Calculated properties

Ir in place of one Mo atom 4.0 Å below the stepped Mo(321) surface by rev-vdW-DF2 => height h of Ir above the top atoms of the bare surface -3.98 Å, displacement Δr of Ir from its nominal lattice site 0.04 Å, shortest Ir–Mo distance 2.71 Å, Bader charge on Ir -1.20 e, maximum host-atom displacement 0.07 Å